DFT results

tetragonal yttrium phosphate by r2SCAN -> self-trapping energy for holes 0.53 eV, self-trapped hole (STH) level above E_v 1.68 eV
aluminum-doped silicon with a dopant concentration of 10^19.9 cm⁻³, grown at 1200 °C under a hydrogen partial pressure of 10^−3.5 bar and subsequently annealed at 400 °C by HSE (25% exact exchange in Si, 33% in Ge) defect energies in mass action (remark: in holes, at the solubility limit) -> base-10 logarithm of the doping limit per cm³ 19.73
K2MgF4 (I4/mmm) by a learned potential, on slabs that it relaxed and DFT didn't -> area-weighted surface energy of the Wulff shape (MLIP-relaxed slabs, no DFT relaxation) 0.40 J m⁻², fractional contribution of the dominant facet family to the Wulff surface area, using MLFF-relaxed rather than DFT-relaxed slabs 51 %, equilibrium morphology flatness from MLFF-optimised slabs without DFT re-optimisation 1.89, elongation of the Wulff construction from slabs optimized with a machine learning interatomic potential but not with DFT 1, sphericity Ψ of the Wulff construction from slabs optimized with a machine-learned interatomic potential and not with DFT 0.80
monoclinic Na4BaO3 (C2/m), element: Na, temperature: 600, vacancies: 2 by PET-MAD, by classical dynamics -> log10 of the Na tracer diffusion coefficient (or its upper bound) at 600 K with 2% Na vacancies, from MD with a universal interatomic potential -6.61 cm²/s, log₁₀ σ_Na (ionic, 600 K, 2% of Na sites vacant, universal-potential MD, value or upper limit) -1.15 S/cm, Arrhenius activation energy of sodium diffusivity with 2% of sodium sites unoccupied from MD simulations using a foundation potential 0.52 eV
orthorhombic thallium(III) chloride (Cmcm) by HSE06 -> computed E_g (direct) 2.72 eV
Sn incorporated in Si(001) at ε = +1% under Br exposure with Δμ(Br) = 0 eV by r2SCAN -> chemical potential for surface clearing -1.09 eV, distance in chemical potential to a phase boundary 1.1 eV
Ta3MoC4 (Pm-3m) by r2SCAN -> E_f -0.47 eV atom⁻¹
CsS2 (P1) by r2SCAN+rVV10 -> average volume per atom 32.6 Å3/atom
rhombohedral Rb3Cu3As2 (R-3m) by r2SCAN+rVV10 -> computed energy band gap 1.59 eV
GeSi (thickness 1.05 um, dopant conc. 1E+15 cm-3) by PBEsol -> formation enthalpy from the binaries 14.4 meV/atom
rhombohedral Ba3PdO (R-3c), (0001) facet by r2SCAN+rVV10 -> specific surface energy 0.60 J m⁻²
orthorhombic TlMg2H2F7 (Amm2) by r2SCAN+rVV10 -> computed energy band gap 4.51 eV